We ran PBE0 on Cu2BiScSe4 [I-42m] and found that its threshold energy for strong absorption (10 per micrometer) is 2.515 eV, its R(589 nm) is 29.01 %, its n at 589 nm is 3.334, its extinction coefficient k at 589 nm is 0.000, its n at 193 nm is 2.130 and its extinction coefficient k at 193 nm is 2.044.